Calculated properties

Crystal; Space group; Case; Functional; Remark; Result; experiment
Fe2PdNi6; -; (001) film, about 7 Å thick (on the ordered crystal's own axes), with Mn for the outermost Ni; HSE; -; calculated band gap 0.0 eV; -
lithium iron oxide (LiFeO₃); P1; ruthenium atom occupying an iron lattice site (Ru_Fe) (site 2 of 2), 1 in 6; OFR2; "not the ground state; doubtful: it includes the strain energy of another functional's geometry"; substitution energy 0.5 eV; -
K2SrCd2O4; C2/m; neutral O interstitial, 27-atom cell, from the pure elements; DFT-LDA; doubtful: it includes the strain energy of another functional's geometry; formation energy E_f -0.2 eV; -
cesium potassium osmium oxide (Cs₂K₂OsO₄); C2/m; -; MACE-MPA-0 (machine-learned potential); -; lowest q = 0 optical phonon frequency ν_opt (minus sign if imaginary) 55.14 cm⁻¹; -
LaRuAsO; P4/nmm; (100) surface, 4.1 Å film; MACE-MPA-0 (machine-learned potential); -; surface energy σ 1.2 J m⁻²; -
NiAl₁₂ intermetallic; Im-3; (001) face, 7.5 Å film; r²SCAN; -; surface energy σ 1.0 J m⁻²; -
Hg2Zn2S3Te; P3m1; (11-20) surface, 6.1 Å film; DFT-LDA; doubtful: it includes the strain energy of another functional's geometry; surface energy σ 0.3 J m⁻²; -
Ba2Lu2O5; Ima2; -; HSE; -; "calculated width of the largest electronic gap close to EF 3.805 eV; calculated gap between the highest occupied and lowest unoccupied levels 3.805 eV"; -
MnCrAlO4; Imma; neutral Al vacancy, 28-atom cell, from the pure elements; r²SCAN; doubtful; formation energy E_f 8.4 eV; -
ordered Ga₀.₇₅Al₀.₂₅N; Fmm2; -; DFT-LDA; -; "calculated width of the largest electronic gap close to EF 2.467 eV; calculated gap between the highest occupied and lowest unoccupied levels 2.467 eV"; Ga0.75Al0.25N (alloy, amorphous): optical gap 4.1 eV (film, from transmission cutoff near 300 nm, UV-visible transmission)
orthorhombic CuGeO3; Pmma; B substituting for Ge, 1 in 8; r2SCAN+D3(BJ); not the ground state; "cell parameter a 8.260 Å; b-axis length 2.892 Å; cell length c 4.778 Å; mean dopant–neighbour distance over the 4 closest atoms 1.500 Å; volume change per atom -2.755 %"; -
lithium iron lead oxide (LiFePb₂O₆); -; (010)-oriented film, about 8 Å thick (on the ordered crystal's own axes), with Hf for the outermost Pb; HSE; doubtful: the cells may be in different spin or electronic states, so their differences needn't come from the stated change; net magnetic moment μ 0.2 μB per atom; -
scandium chromium aluminum sulfide (ScCr₂AlS₆); R3; -; HSE; -; "calculated width of the largest electronic gap close to EF 1.589 eV; calculated gap between the highest occupied and lowest unoccupied levels 1.589 eV; largest atomic spin magnetic moment 2.987 μB"; -
BaAg2GaGe; P4/nmm; (100) surface, 6.8 Å film; HSE; doubtful; DOS near EF (about ±0.2 eV) 0.439 states/eV per atom; -
Pd5Zn; P4/mmm; -; r²SCAN; -; "cell parameter a 2.799 Å; cell length c 11.22 Å; crystallographic density Dx 11.28 g/cm³; mean nearest-neighbor separation 2.687 Å; mean interatomic distance between zinc and its 12 nearest neighbouring atoms 2.670 Å"; -
RbAuCl₄ (rubidium tetrachloroaurate(III)); C2/c; platinum atom occupying a gold lattice site (Pt_Au), 1 in 6; HSE; -; "cell parameter a 12.78 Å; b-axis length 5.987 Å; cell length c 10.28 Å; mean dopant–neighbour distance over the 4 closest atoms 2.264 Å; volume change per atom 0.253 %"; -
BaLa2Se3; P-3m1; -; GGA-PBEsol; -; "DOS near EF (about ±0.2 eV) 0.451 states/eV per atom; Hill shear modulus 32.13 GPa; Hill Young's modulus EH 82.31 GPa; C11 102.7 GPa; C12 33.28 GPa; C13 50.01 GPa"; -
GdVO₄ (gadolinium orthovanadate); -; (100)-oriented film, about 7 Å thick, with S for the outermost O; HISS; -; EA 4.3 eV; -
TaW2B4; Immm; neutral B vacancy (9-fold site), 35-atom cell, from the pure elements; r²SCAN; -; formation energy E_f 0.3 eV; -
BaAg₅Zn₂ intermetallic; Immm; -; GGA-PBEsol; -; atomic volume 20 Å³/atom; -
ordered Ta₁.₅Nb₁.₅WC₂; P3m1; -; BEEF-vdW; -; DOS near EF (about ±0.4 eV) 0.382 states/eV per atom; -
Mg₃Y₃PtCuAl; P3; neutral yttrium self-interstitial (Yᵢ), 27-atom cell, from the pure elements; r2SCAN+rVV10; doubtful: it includes the strain energy of another functional's geometry; formation energy E_f 2.9 eV; -
CaHgSn intermetallic; P6₃mc; (10-10) face, 16.6 Å film; GGA-PBEsol; -; DOS near EF (about ±0.2 eV) 0.362 states/eV per atom; -
GeTe (germanium(II) telluride); -; selenium atom occupying a tellurium lattice site (Se_Te) in a sheet, 6.25% Se; HSE; doubtful; VBM depth below vacuum 5.8 eV; -